## tetragonal HfZr2Al (P4/mmm, #123)
DFT-r2SCAN results
real permittivity ε′ at 633 nm: -4.0
optical dielectric constant (imaginary part, 633 nm): 23